Within HSE06, Be10P2Se7 [P42/nmc] is found to have a computed bandgap energy of 1.72 eV.

Within r2SCAN, trigonal cesium potassium mercury sulfide (CsK₃HgS₂) [P3m1] is found to have a volume per atom of 40.4 Å3/atom.

Within r2SCAN, tetragonal rubidium uranium oxide (Rb₄UO₅) [I4] is found to have a magnetization M of 0.00 μB per atom.

Within r2SCAN, rhombohedral indium niobium sulfide (In₂NbS₂) [R3m] (wavelength: 633, thickness: 10) is found to have an a* of 14, a b* (yellowness/blueness) of 2, a chroma C* of 14, a total solar absorptance of a smooth, flat surface of 38 %, a visible light transmission (VLT) at 10 nm film thickness of 48 % and a width of the hyperbolic energy window of 0.75 eV.

Within r2SCAN, delafossite LaCuO₂ [R3̄m] is found to have an E_f of -2.47 eV/atom.

Sr3Sc2O5Cl2 [I4/mmm] was studied in r²SCAN+rVV10, where its minimum energy separation to the next conduction band for states near the CBM equals 0.11 eV, its smallest energy separation to the next band among states near the valence band maximum equals 0.01 eV, its energy separation between the CBM and the opposite-spin conduction band edge equals 0.00 eV, its magnitude of the exchange splitting of the valence band edge equals 0.00 eV, its averaged effective mass of the heavier carrier type (electron or hole) equals 1.82 m_0 and its heavier-to-lighter carrier mean effective mass ratio equals 2.18.

Within HSE06, rhombohedral rubidium lutetium indium fluoride (Rb₂LuInF₆) [R3̄] is found to have a computed bandgap energy of 4.67 eV.

Within r²SCAN+rVV10, orthorhombic CaY₂Te₂Se [Immm] is found to have a theoretical density of 5.49 g cm⁻³, an energy relative to competing phases of 77 meV/atom, a cohesive energy of 4.90 eV/atom and a density of states at the Fermi level of 0.40 per eV per atom.

MgHf2S4 [C2/m] was studied in r2SCAN, where its theoretical density equals 6.14 g cm⁻³, its cohesive energy equals 5.43 eV/atom and its density of states at the Fermi level equals 0.357 per eV per atom.

Within r2SCAN, orthorhombic molybdenum cobalt gallium boride (Mo₂CoGa₂B₂) [Cmmm] is found to have a modulus of rigidity of 103 GPa and a Young's modulus E of 268 GPa.

orthorhombic intermetallic Ni₂PtIn₃ [Cmmm] was studied in r2SCAN, where its magnetization M equals 0.00 μB per atom.

Within Boltzmann equation in r²SCAN, half-Heusler TiCoAs (temperature: 300) is found to have a Tr(κL)/3 (r2SCAN, T = 300 K) of 36.1 W/(m K).

Within r²SCAN+rVV10, hexagonal lanthanum tin sulfide (La₂SnS) [P6₃/mmc] is found to have a volume per atom of 29.8 Å3/atom.

Within r2SCAN, monoclinic Tl₂YSbS₄ [P2/c] is found to have a theoretical density of 5.86 g cm⁻³, an energy relative to competing phases of 26 meV/atom and a cohesive energy of 3.88 eV/atom.

MoSeS [P-6m2] was studied in HSE06+D3, where its computed lowest direct bandgap equals 1.36 eV, its theoretical density equals 6.48 g cm⁻³ and its energy relative to competing phases equals 12 meV/atom.

Within r2SCAN, hexagonal barium gallium hydride (BaGaH₅) [P6₃/m] is found to have a volume per atom of 12.9 Å3/atom.